Calculated properties

At the DFT (r2SCAN) level, MgCd₂Te₃ in No. 8 (Imm2 ordering) shows an energy relative to the Cc order of -0.017 meV/atom.